DFT results

ωB97X-D3(BJ) gives the gas-phase abstraction MoH2(EtCp)2 + O → MoH(EtCp)2 + OH a Mo Hirshfeld charge (first product) of 0.36 e, an interatomic distance R(O-H) of the newly created bond in the second product of 0.98 Å, a Mayer bond order of the new O-H bond in the second product of 0.99 and a Hirshfeld charge of the oxygen atom in the second product of -0.17 e.